{"formula": "C5Si4Ta", "sg": "No. 156", "xc": "GFN1-xTB (tight binding)", "average volume per atom [Å^3/atom]": 11.8}
{"formula": "STeW", "sg": "No. 187", "case": "at 6 GPa", "xc": "PBE+D3(BJ)", "lattice constant a [Å]": 3.248, "c lattice constant [Å]": 12.37, "ρ_calc [g/cm3]": 10.09, "mean NN distance [Å]": 2.548, "shortest Te–neighbor distance in the first coordination shell [Å]": 2.676, "longest center-to-vertex distance in the Te coordination polyhedron [Å]": 2.676}
{"formula": "InO4P", "sg": "No. 62", "xc": "rSCAN", "remark": "doubtful: it includes the strain energy of another functional's geometry", "E_f [eV per atom]": -2.31}
{"formula": "MoNbSi8W2", "sg": "No. 10", "case": "+1% biaxial strain in the (010) plane", "xc": "DFT (LDA)", "average DOS within approximately ±0.4 eV of the Fermi level [states/eV per atom]": 0.215, "avg. in-plane stress (+ = tension) [GPa]": 4.206}
{"formula": "K2NbO6Ta", "sg": "No. 160", "xc": "DFT (LDA)", "remark": "doubtful: it includes the strain energy of another functional's geometry", "E_f [eV per atom]": -2.95}
{"formula": "SbScSeTe2", "sg": "No. 8", "xc": "PET-MAD-S 1.6+D3(BJ) (machine-learned potential)", "average volume per atom [Å^3/atom]": 27.3}
{"formula": "AlGaIn2O6", "sg": "No. 8", "xc": "MACE-MPA-0 (machine-learned potential)", "bulk modulus B0 [GPa]": 132}
{"formula": "Na4O4Sn", "sg": "No. 2", "case": "+2% uniaxial strain along [001], other dimensions held", "xc": "PBE0@PBE", "theoretical band gap [eV]": 4.34}
{"formula": "zuktamrurite (FeP2)", "case": "+4.5% biaxial strain in the (001) plane, other dimensions held", "xc": "DFT-PBEsol", "avg. in-plane stress (+ = tension) [GPa]": 20.23}
{"formula": "Cl6CsRbSn2", "sg": "No. 123", "case": "at 2 GPa", "xc": "DFT-PBEsol", "lattice constant a [Å]": 5.374, "c lattice constant [Å]": 10.76, "ρ_calc [g/cm3]": 3.574, "mean NN distance [Å]": 2.904, "shortest Rb–neighbor distance in the first coordination shell [Å]": 3.761, "longest center-to-vertex distance in the Rb coordination polyhedron [Å]": 3.800}
{"formula": "MgS5Zn4", "sg": "No. 160", "case": "+3% biaxial strain in the (0001) plane, other dimensions held", "xc": "PBE+D4", "hole eff. mass (directional harmonic avg.) [m_0]": 0.456}
{"formula": "AlAsN2", "sg": "No. 156", "xc": "DFT-PBEsol", "average volume per atom [Å^3/atom]": 13.7}
{"formula": "CuTe", "case": "freestanding sheet, +0.5% biaxial strain in its plane", "xc": "PBE+D3", "E_vac − EF [eV]": 4.38}
{"formula": "CaCdF4", "sg": "No. 65", "xc": "SevenNet-l3i5 (machine-learned potential)", "E_f [eV per atom]": -3.09}
{"formula": "Se8Sn3Ti", "sg": "No. 10", "case": "+2.25% biaxial strain in the (100) plane", "xc": "PBE+D3(BJ)", "average DOS within approximately ±0.4 eV of the Fermi level [states/eV per atom]": 0.423, "E_strain [meV per atom]": 7.314, "avg. in-plane stress (+ = tension) [GPa]": 2.010}
{"formula": "Co3Pd2", "sg": "No. 139", "case": "spins alternating (110) planes", "xc": "DFT-PBEsol", "average DOS within approximately ±0.4 eV of the Fermi level [states/eV per atom]": 2.059, "largest on-site spin moment [μB]": 1.442, "relative energy (reference: run with ferromagnetic initial moments) [meV per Co atom]": 272.6}
{"formula": "SnSiO4", "sg": "P21", "case": "+3% biaxial strain in the (001) plane, other dimensions held", "xc": "DFT-PBEsol", "mean NN distance [Å]": 1.678, "shortest Si–neighbor distance in the first coordination shell [Å]": 1.616, "longest center-to-vertex distance in the Si coordination polyhedron [Å]": 1.640}
{"formula": "NbO4Sc", "sg": "No. 65", "case": "on the lattice of GaNbO4", "xc": "MACE-MPA-0 (machine-learned potential)", "remark": "without LO-TO splitting", "highest phonon wavenumber at q = 0 (without LO–TO splitting) [cm-1]": 840}
{"formula": "aluminate sodalite Al6Cd4O12S", "case": "-3% uniaxial strain along [111]", "xc": "PBE+D4", "theoretical band gap [eV]": 2.76}
{"formula": "O3W", "sg": "No. 221", "xc": "DFT-PBE", "remark": "without LO-TO splitting", "highest phonon wavenumber at q = 0 (without LO–TO splitting) [cm-1]": 557}
{"formula": "Se6Sn5Zn", "sg": "No. 146", "xc": "DFT-PBE", "E_f [eV per atom]": -0.35}
{"formula": "CaO6Sn2Sr", "sg": "No. 25", "xc": "r2SCAN+rVV10", "remark": "doubtful", "hole eff. mass (directional harmonic avg.) [m_0]": 1.458}
{"formula": "Cd4Se5Zn", "sg": "No. 119", "case": "+1.6% uniaxial strain along [001], other dimensions held", "xc": "DFT (r2SCAN)", "mean NN distance [Å]": 2.616, "shortest Zn–neighbor distance in the first coordination shell [Å]": 2.506, "longest center-to-vertex distance in the Zn coordination polyhedron [Å]": 2.506}
{"formula": "AlCoO3", "sg": "No. 148", "case": "at 9 GPa", "xc": "DFT-PBEsol", "remark": "doubtful", "hole eff. mass (directional harmonic avg.) [m_0]": 3.745}
{"formula": "BaBPF10", "sg": "P-62m", "xc": "PBE0@PBE", "theoretical band gap [eV]": 10.43}
{"formula": "Ba2O6PbZr", "sg": "No. 123", "case": "-3% biaxial strain in the (001) plane", "xc": "DFT-PBE", "out-of-plane strain normal to (001) [%]": 1.908}
{"formula": "SSe2TeZn4", "sg": "No. 156", "case": "+2.4% biaxial strain in the (0001) plane", "xc": "Stillinger-Weber (force field)", "E_strain [meV per atom]": 14.14, "avg. in-plane stress (+ = tension) [GPa]": 3.832}
{"formula": "Sc3InAl2N6", "sg": "P3m1", "case": "at 6 GPa", "xc": "PET-OMAD-S (machine-learned potential)", "average volume per atom [Å^3/atom]": 10.1}
{"formula": "CGaGeV", "sg": "No. 156", "xc": "DFT-PBEsol", "remark": "doubtful", "lattice constant a [Å]": 3.186}
{"formula": "Mg3S2Se", "sg": "No. 156", "xc": "DFT-PBEsol", "remark": "without LO-TO splitting", "highest phonon wavenumber at q = 0 (without LO–TO splitting) [cm-1]": 371}
{"formula": "O6ScSr2V", "sg": "No. 123", "case": "at 4 GPa", "xc": "DFT-PBE", "lattice constant a [Å]": 3.979, "c lattice constant [Å]": 7.847, "ρ_calc [g/cm3]": 4.908, "mean NN distance [Å]": 2.082, "shortest Sr–neighbor distance in the first coordination shell [Å]": 2.752, "longest center-to-vertex distance in the Sr coordination polyhedron [Å]": 2.837}
{"formula": "CuAu-ordered AsGa2P", "xc": "DFT-PBE", "bulk modulus B0 [GPa]": 69}